Simulation summary

When Ca5InSn4 (space group P4/mmm) is calculated with r²SCAN, the ε_1 at 633 nm is -7.6 and the imaginary part of the dielectric function at 633 nm is 7.9.
When Np₂N (space group P3̄m1) is calculated with r²SCAN, the ε_1 at 633 nm is 8.5 and the imaginary part of the dielectric function at 633 nm is 22.
When SmGaSb₂ (space group C222₁) is calculated with r2SCAN+rVV10, the ε_1 at 633 nm is 6.6 and the imaginary part of the dielectric function at 633 nm is 17.
We ran r²SCAN on NdCoAl₄ (space group Pmma) and found that its ε_1 at 633 nm is 1.8 and its imaginary part of the dielectric function at 633 nm is 24.
When Pd₃PtAl₄ (space group R3) is calculated with r²SCAN, the ε_1 at 633 nm is -3.9 and the imaginary part of the dielectric function at 633 nm is 17.
When La₂Cu₄AuSn₃ (space group P4̄m2) is calculated with r²SCAN, the ε_1 at 633 nm is -1.6 and the imaginary part of the dielectric function at 633 nm is 16.
When CuAgZnAl (space group P4mm) is calculated with r²SCAN, the ε_1 at 633 nm is -8.1 and the imaginary part of the dielectric function at 633 nm is 26.
We ran r²SCAN on NbCuIn (space group I4mm) and found that its ε_1 at 633 nm is 6.0 and its imaginary part of the dielectric function at 633 nm is 18.